Computed values

compound  functional  lattice constant a [Å]  lattice constant c [Å]  density [g/cm³]  mean distance to the nearest neighbour [Å]  expt.
stannite Cu2HgSiTe4  DFT (PBEsol)  6.108  11.77  6.552  2.583  a = 6.095 Å (tetragonal), density 6.5416 g/cm³ (tetragonal, calculated from X-ray cell)